Calculated properties

[optB86b-vdW] Sn2SSe in R-3m (remark: doubtful: it includes the strain energy of another functional's geometry): energy of formation = -0.5 eV per atom